Simulation summary

| formula | case | theory | remark | result |
|---|---|---|---|---|
| amorphous InGaO_x (In/Ga = 1/2) | In atom (bonded to 5 O; 2.80 Å from the defect) at interstitial H (charge -1; as a hydroxyl; nearest metals In at 2.4 Å, In at 2.7 Å, In at 2.7 Å, In at 2.8 Å and In at 3.0 Å) | r²SCAN | not checked against measurements; a learned potential made the glass; it may ionize in a larger cell; metals trap two of the electrons, and in HSE06 such forms are almost never as stable as charge +1; includes a lasting rearrangement of the glass; without the cell's charged background, about 0.2 eV higher per unit of positive charge; with the core hole its sign may differ | initial-state In 1s binding-energy shift (relative to its element's mean in the defect-free film) 0.03 eV; initial-state In 1s binding-energy shift (relative to the same atom without the defect) 0.22 eV |
| formation of [MoO₃(C₆H₅O)(OH)]²⁻ from [MoO₄]²⁻ and C₆H₆O in aqueous solution | ligand, in any protonation state: phenolate | ωB97M-V/SMD//B3LYP-D4 with 12 explicit outer waters plus a DLPNO-CCSD(T) correction found without them | not checked against measurements, and ωB97M-V/SMD's mean absolute error on binding constants is 1.8 log units | log10 of the equilibrium constant at 25 °C -7.0 |